Relaxed structures from a DFT study of the reaction RhCl(PF3)2* + B* → Rh(PF3)2* + BCl* on Rh(111) precovered with 23.5 B per nm²

They can include metastable forms and reference structures, such as a clean host or a free molecule. Learned potentials proposed many of the starting structures, and made any amorphous part.

A slab (B37Rh100), relaxed in rev-vdW-DF2 with the first 50 atoms held:
137
Lattice="13.4753 0 0 -6.7377 11.67 0 0 0 27.5" pbc="T T F"
Rh 0 1.556 6
Rh 2.695 1.556 6
Rh 5.39 1.556 6
Rh 8.085 1.556 6
Rh 10.78 1.556 6
Rh -1.347 3.89 6
Rh 1.348 3.89 6
Rh 4.043 3.89 6
Rh 6.738 3.89 6
Rh 9.433 3.89 6
Rh -2.695 6.224 6
Rh 0 6.224 6
Rh 2.695 6.224 6
Rh 5.39 6.224 6
Rh 8.085 6.224 6
Rh -4.043 8.558 6
Rh -1.347 8.558 6
Rh 1.348 8.558 6
Rh 4.043 8.558 6
Rh 6.738 8.558 6
Rh -5.39 10.892 6
Rh -2.695 10.892 6
Rh 0 10.892 6
Rh 2.695 10.892 6
Rh 5.39 10.892 6
Rh 1.348 0.778 8.2
Rh 4.043 0.778 8.2
Rh 6.738 0.778 8.2
Rh 9.433 0.778 8.2
Rh 12.128 0.778 8.2
Rh 0 3.112 8.2
Rh 2.695 3.112 8.2
Rh 5.39 3.112 8.2
Rh 8.085 3.112 8.2
Rh 10.78 3.112 8.2
Rh -1.347 5.446 8.2
Rh 1.348 5.446 8.2
Rh 4.043 5.446 8.2
Rh 6.738 5.446 8.2
Rh 9.433 5.446 8.2
Rh -2.695 7.78 8.2
Rh 0 7.78 8.2
Rh 2.695 7.78 8.2
Rh 5.39 7.78 8.2
Rh 8.085 7.78 8.2
Rh -4.043 10.114 8.2
Rh -1.347 10.114 8.2
Rh 1.348 10.114 8.2
Rh 4.043 10.114 8.2
Rh 6.738 10.114 8.2
Rh 9.418 6.979 10.347
Rh -5.391 9.342 10.318
Rh 5.387 9.333 10.348
Rh -2.693 9.357 10.336
Rh 0.009 9.351 10.34
Rh 6.731 11.648 10.343
Rh 2.689 0.012 10.43
Rh 8.083 0 10.399
Rh 10.78 0.009 10.387
Rh -1.344 2.34 10.359
Rh 1.351 2.342 10.374
Rh 4.036 2.336 10.365
Rh 6.755 2.342 10.355
Rh 9.431 2.339 10.383
Rh -0.002 4.674 10.417
Rh 2.688 4.668 10.364
Rh 5.389 4.665 10.381
Rh 8.088 4.654 10.402
Rh 10.772 4.668 10.366
Rh -1.354 7.014 10.35
Rh 1.335 7.01 10.386
Rh 4.044 6.999 10.374
Rh 6.726 6.996 10.361
Rh 2.686 9.342 10.382
Rh -1.353 11.667 10.379
Rh 0.013 1.504 12.498
Rh 5.412 1.55 12.517
Rh 4.033 3.906 12.546
Rh -4.063 8.538 12.469
Rh -1.349 8.561 12.543
Rh 8.085 1.61 12.618
Rh 10.788 1.603 12.632
Rh 0.008 6.242 12.621
Rh 8.057 6.206 12.614
Rh 2.704 6.259 12.608
Rh 3.994 8.542 12.577
Rh 6.732 8.537 12.584
Rh -1.355 3.877 12.717
Rh 6.738 3.891 12.688
Rh 9.464 3.883 12.676
Rh -2.726 6.282 12.67
Rh 1.382 8.552 12.675
Rh -5.447 10.845 12.652
Rh -0.063 10.89 12.692
Rh 5.415 10.865 12.671
Rh 5.353 6.228 12.762
Rh 2.699 10.977 12.812
Rh 1.322 3.861 12.898
Rh -2.748 10.81 12.869
Rh 2.711 1.512 12.951
B -0.204 2.912 14.043
B 4.322 0.651 14.118
B -2.566 4.78 14.142
B -5.216 9.117 14.139
B 2.805 4.858 14.193
B 1.327 5.674 14.207
B -2.543 7.919 14.21
B 0.093 9.309 14.193
B 6.992 0.671 14.298
B 11.938 0.685 14.305
B 9.248 5.23 14.263
B 5.626 7.885 14.321
B 4.857 9.301 14.334
B 3.11 9.518 14.316
B 5.808 4.875 14.446
B -3.46 9.29 14.389
B 1.114 10.758 14.431
B 4.282 10.845 14.432
B 1.477 0.44 14.468
B 8.657 0.671 14.474
B 10.256 0.726 14.505
B 4.204 2.317 14.475
B 5.675 3.222 14.492
B -1.647 6.241 14.542
B 7.423 7.699 14.503
B -0.879 7.82 14.535
B -4.379 10.701 14.511
B -0.056 1.304 14.732
B 1.304 2.235 14.687
B 2.665 3.127 14.705
B 4.138 4.013 14.742
B 5.67 1.542 14.777
B 7.983 6.102 14.76
B 6.324 6.436 14.757
B 0.009 6.399 14.889
B 1.654 9.191 14.998
B 0.687 7.927 15.085
